DFT results

At the DFT-r2SCAN level, C4 Ca1 Cd3 O12 (space group P-1, #2) (remark: doubtful: the cell and its end members may not have kept one structure) shows an alloy formation enthalpy from the Pnma parent compounds CaCO3 and CdCO3 of -0.800 meV atom⁻¹.